r2SCAN run on polar Pca2₁ phase of Hf0.5Zr0.5O2 with 6.25 cat.% C, stress-free, one quasi-random Hf15Zr15C2O64 cell, lowest unconstrained path found for polarization reversal in 32 formula units (remark: not checked against measurements) finished: polarisation switching barrier = 41.5 meV per formula unit
LDA run on wurtzite GaN doped with 16.7% La on the cation sites, (0001) film at +2% biaxial strain, one quasi-random Ga40La8N48 cell, lowest unconstrained path found for polarization reversal in 48 formula units (remark: not checked against measurements) finished: polarisation switching barrier = 65.1 meV per formula unit
r2SCAN run on orthorhombic Pca2_1 HfO2:Zr with Zr on 25% of cation sites and the dopants put into adjacent cation planes in turn, the planes normal to the polar phase's c axis, stress-free, Hf24Zr8O64 cell, uniform polarization reversal with oxygen crossing the cation planes, through Pbcm (remark: not checked against measurements) finished: polarisation switching barrier = 172.2 meV per formula unit, energy of the switched state referenced to the as-built state, dopants staying on the same sites = 0.0 meV per formula unit, Psp (half the switching charge along c) = 68.9 μC cm⁻²
PBEsol run on polar orthorhombic (Pca21) Hf0.5Zr0.5O2 with Pb on 3.12% of the cation sites and compensating vacancies on 1.56% of the O sites, stress-free, one quasi-random Zr16Hf15PbO63 cell, uniform polarization reversal with oxygen crossing the cation planes, through Pbcm (remark: not checked against measurements) finished: polarisation switching barrier = 144.6 meV per formula unit, energy of the switched state referenced to the as-built state, dopants staying on the same sites = 0.8 meV per formula unit, Psp (half the switching charge along c) = 65.3 μC cm⁻²